HSE06 on r²SCAN+rVV10 geometries predicts that a Pca2_1 Hf$_{0.5}$Zr$_{0.5}$O$_{2}$ (010) slab in vacuum (6 cation layers) (polar axis c, Hf and Zr in alternate planes, with 4 H2O taken up on each face per 27 Å² cell) (remark: not checked against measurements) has an E$_{rel}$ w.r.t. monoclinic P21/c bulk and H$_{2}$O(g) at 0 K of -106.1 meV per cation and a bulk energy of the parent phase with respect to monoclinic P21/c bulk of 66.5 meV per cation.
LDA on r²SCAN+rVV10 geometries predicts that a substrate-free ZrO$_{2}$ film 6 cation layers thick, cut parallel to the (100) plane of the antipolar Pbca crystal (indexed on a 10.1 × 5.3 × 5.1 Å cell, with 2 H2O taken up on each face per 27 Å² cell) (remark: not checked against measurements) has an E$_{rel}$ w.r.t. monoclinic P21/c bulk and H$_{2}$O(g) at 0 K of -91.8 meV per cation and a bulk energy of the parent phase with respect to monoclinic P21/c bulk of 26.4 meV per cation.